Simulation summary

* C₁₀H₁₀CdCl₄N₂ (space group C2/c, no. 15): r2SCAN+rVV10 electric field gradient (EFG) Vzz at nitrogen nuclei 1.62 ×10²¹ V/m², quadrupole asymmetry parameter for nitrogen 0.13, N quadrupolar coupling constant CQ (absolute value) 0.801 MHz, position of the highest-frequency peak in the nitrogen NQR spectrum 0.627 MHz, electric field gradient (EFG) Vzz at cadmium nuclei 3.08 ×10²¹ V/m², quadrupole asymmetry parameter for cadmium 0.54
* AgBr₄Ce (space group P2/m, no. 10): r2SCAN+rVV10 average volume per atom 31 Å³/atom
* sulfuryl difluoride (SO₂F₂) (space group P4₁2₁2, no. 92): r2SCAN+rVV10 E_above_hull 0.0 meV per atom, E_coh per atom 3.78 eV/atom, density 2.39 g/cm^3
* BaSr4Ga2 (space group Cmmm): DFT-r2SCAN net magnetic moment μ 0.0 μB per atom
* GaSbTi (space group P4/nmm, no. 129): DFT-r2SCAN wavelength of the reflectance dip 670 nm, reflectivity at the dip 43 %
* CdCoO₄Sn (space group Imma, no. 74): r2SCAN+U absolute local spin moment on Co including SOC 2.62 μB
* BaGaUO5 (space group C2/c): r2SCAN+U shifted to the HSE06 gap n(0) 1.90, high-frequency dielectric constant ε∞ 3.62, real part of the complex refractive index at 589 nm 1.94, birefringence Δn at long wavelengths 0.038, birefringence (λ = 589 nm) 0.041, Vd 36
* GePt₅Zn (space group P4/mmm, no. 123): DFT-r2SCAN imaginary part of the interband dielectric function at 3 eV 13, imaginary part of the interband dielectric function at 5 eV 6.1
* As₃AuIr₄La₂ (space group P4̄m2, no. 115): DFT-r2SCAN number of electrons in occupied 5d states per Au atom 9.5, barycentre of the filled part of the Au 5d band referenced to the Fermi energy -5.11 eV, number of electrons in occupied 4s states per As atom 1.5, barycentre of the filled part of the As 4s band referenced to the Fermi energy -12.39 eV, number of electrons in occupied 4p states per As atom 3.4, barycentre of the filled part of the As 4p band referenced to the Fermi energy -4.99 eV
* NaH₂AsO₄·H₂O (space group P2₁2₁2₁, no. 19): r2SCAN shifted to the HSE06 gap n(0) 1.56, high-frequency dielectric constant ε∞ 2.44, real part of the complex refractive index at 589 nm 1.58, birefringence Δn at long wavelengths 0.018, birefringence (λ = 589 nm) 0.018, Vd 61; vs experimental value: NaH2AsO4(H2O)1 (orthorhombic): refractive index = 1.5535 (at 589 nm)
* P₃SbSe₉ (space group Cc, no. 9): r2SCAN+rVV10 electric field gradient (EFG) Vzz at antimony nuclei -18.1 ×10²¹ V/m², quadrupole asymmetry parameter for antimony 0.24, Sb quadrupolar coupling constant CQ (absolute value) 237 MHz, position of the highest-frequency peak in the antimony NQR spectrum 70.4 MHz
* Ba2AuGaP (space group P21/m): r2SCAN+rVV10 dNN(Ga–P) 2.39 Å, dNN(Au–Ga) 2.58 Å, dNN(Ba–Ga) 3.21 Å, dNN(Ba–P) 3.23 Å
* PbRb₂Se₄Zn₂ (space group C2/m, no. 12): r2SCAN+rVV10 E_above_hull 20 meV per atom, E_coh per atom 3.11 eV/atom, density 5.34 g/cm^3, SOC-corrected formation energy -0.980 eV/atom
* CeFeO₆Pb₂ (space group R3, no. 146): DFT-HSE06 calculated VBM–CBM gap 0.9 eV
* Ga₆MgSn (space group P4/mmm, no. 123): DFT-r2SCAN average volume per atom 19 Å³/atom
* MgCu2Zn3 (space group Cmcm): DFT-r2SCAN number of electrons in occupied 3d states per Cu atom 9.8, barycentre of the filled part of the Cu 3d band referenced to the Fermi energy -3.54 eV, number of electrons in occupied 3d states per Zn atom 10, barycentre of the filled part of the Zn 3d band referenced to the Fermi energy -7.59 eV
* LiCl·2H₂O (space group P2₁/c, no. 14): r2SCAN+rVV10 calculated VBM–CBM gap 5.9 eV
* Rb3ScS3 (space group C2/m): r2SCAN with spin–orbit coupling energy separation of the spin-split valence bands 0.00 meV, spin-splitting parameter α of the valence band 0.00 eV Å, spin splitting ΔCB 0.00 meV, linear spin-splitting coefficient of the conduction band 0.00 eV Å
* C₁₂H₉BrCl₂N₂O₄ (space group P1̄, no. 2): r2SCAN+rVV10 dNN(H–N) 1.02 Å, dNN(C–H) 1.08 Å, dNN(C–O) 1.22 Å, dNN(C–N) 1.36 Å, shortest C–C bond length 1.38 Å, dNN(C–Cl) 1.69 Å
* CeNa₂PaSe₄ (space group P2/m, no. 10): DFT-HSE06 calculated VBM–CBM gap 0.0 eV
* Ga₂Hf₆Zn (space group P6̄2m, no. 189): DFT-r2SCAN dNN(Hf–Zn) 2.69 Å, dNN(Hf–Ga) 2.85 Å
* AlK₃P₂ (space group P1̄, no. 2): DFT-HSE06 calculated VBM–CBM gap 1.4 eV
* KNaO₅SmTa (space group P4/nmm, no. 129): r2SCAN shifted to the HSE06 gap (remark: 4f levels left out) energy at which direct absorption first reaches 1 per micrometre 6.05 eV, calculated offset of the absorption onset above the band gap 0.97 eV, energy at which direct absorption first reaches 10 per micrometre 6.54 eV, coefficient of direct absorption for 589 nm light 0.00 per μm, ideal solar cell efficiency η (thickness L = 0.5 μm, direct absorption) 0.0 %
* CrFe₃Ir₄ (space group I4/mmm, no. 139): DFT-r2SCAN (remark: metallic, and in good metals electrons carry most of the heat) ratio of bulk modulus to shear modulus 1.89, vl 5.15 km/s, transverse speed of sound 2.87 km/s, Debye-averaged speed of sound 3.19 km/s, characteristic Debye temperature Θ 401 K, minimum lattice thermal conductivity κ_min 1.1 W/(m·K)
* CdLaOSb (space group P4/nmm, no. 129): DFT-r2SCAN hole effective mass mh* in the (001) plane 0.26 m_e, hole eff. mass (c direction) 1.5 m_e
* GeRbTe₃Tm (space group P2₁/m, no. 11): r2SCAN+rVV10 density of states effective mass for electrons 1.0 m_e, effective density of states in the conduction band at room temperature 2.6e+19 per cm³, energy of the next conduction band above the lowest one 0.65 eV, hole effective mass 1.0 m_e, DOS effective mass m*_DOS (holes) 3.1 m_e, hole effective density of states (Nv) at room temperature 1.4e+20 per cm³
* Ag6Ge2O7 (space group P21): DFT-r2SCAN modulus of rigidity 14.4 GPa, modulus of elasticity in tension 40.4 GPa, Poisson's coefficient ν 0.40, density 6.89 g/cm^3, hydrostatic bulk modulus 66.7 GPa, universal elastic anisotropy index 1.1
* niobium(IV) chloride (NbCl₄) (space group C2/m, no. 12): r2SCAN+rVV10 shifted to the HSE06 gap n(0) 2.24, high-frequency dielectric constant ε∞ 5.00, real part of the complex refractive index at 589 nm 2.41, birefringence Δn at long wavelengths 0.370, birefringence (λ = 589 nm) 0.551, energy at which direct absorption first reaches 1 per micrometre 2.63 eV
* LaMn₂Pt₃ (space group P6/mmm, no. 191): DFT-r2SCAN average volume per atom 19 Å³/atom
* Pd₅SeSn (space group P4/mmm, no. 123): DFT-r2SCAN imaginary part of the interband dielectric function at 3 eV 8.8, imaginary part of the interband dielectric function at 5 eV 6.2
* Hf4C2BiTe (space group P-6m2): DFT-r2SCAN electric field gradient (EFG) Vzz at tellurium nuclei 14.8 ×10²¹ V/m², quadrupole asymmetry parameter for tellurium 0.00
* half-Heusler HfIrSb: DFT-r2SCAN density of states effective mass for electrons 0.24 m_e, effective density of states in the conduction band at room temperature 2.9e+18 per cm³, energy of the next conduction band above the lowest one 1.65 eV, hole effective mass 0.50 m_e, DOS effective mass m*_DOS (holes) 2.0 m_e, hole effective density of states (Nv) at room temperature 6.8e+19 per cm³